crystal	case	functional	remark	result
substrate-free ZrO2 film 7 cation layers thick, cut parallel to the (112) plane of the tetragonal P42/nmc crystal	pristine surface, indexed using lattice parameters 3.6, 3.6 and 5.2 Å	r²SCAN+rVV10	not checked against measurements	mean cation–anion bond length in cation layer 1 (numbered from the surface, average of the two faces) 2.095 Å; mean cation–anion bond length in cation layer 2 (numbered from the surface, average of the two faces) 2.121 Å; mean cation–anion bond length in cation layer 3 (numbered from the surface, average of the two faces) 2.191 Å; mean cation–anion bond length in cation layer 4 (numbered from the surface, average of the two faces) 2.116 Å
gas-phase DI channel e⁻ + RhCl2Br → 2e⁻ + RhCl2⁺ + Br	-	CCSD(T)//ωB97X-D3(BJ)	not checked against measurements; a ground state's spin is unsure	thermodynamic threshold (T = 0 K) 11.77 eV
gaseous ZnFI	name: fluoroiodozinc	ωB97M-V without VV10//ωB97X-D3(BJ)	-	total dipole moment 1.44 D
gas-phase DI channel e⁻ + SiF2ClI → 2e⁻ + SiFClI⁺ + F	-	PBE0-D3(BJ)//ωB97X-D3(BJ)	not checked against measurements	thermodynamic threshold (T = 0 K) 14.24 eV